Simulation summary

- I41/amd TiO2 (anatase) as a freestanding (110) slab 4 cation layers thick, bare surfaces: r2SCAN+rVV10 (remark: not checked against measurements) surface stress σ_s parallel to the 5.34 Å side of the cell (+ tensile, − compressive) -1.78 N/m, surface stress f_⊥ (perpendicular to the 5.34 Å cell edge, positive for tension) 0.37 N/m, magnitude of the shear component of the surface stress along the 5.34 Å axis 0.47 N/m